When Ba5Ru2O10 (P6_3/mmc) is calculated with r2SCAN, the average electron effective mass is 3.70 m_e.
When KAlF4 (P4/mmm) is calculated with r2SCAN, the compression modulus is 67 GPa.
When GdICl2 (C2/m) is calculated with HSE06, the calculated band gap is 4.35 eV.
We ran r2SCAN on 4H-AlN and found that its band gap pressure coefficient is 7.2 meV/GPa, its calculated change in band gap per unit volumetric strain is -1.53 eV, its calculated direct-gap volume deformation potential aV is -9.15 eV and its bulk modulus −V(∂P/∂V) is 211 GPa. Measurements on AlN (wurtzite, P63mc) find a pressure slope of the gap of 49 meV/GPa and a bulk modulus of 220 GPa.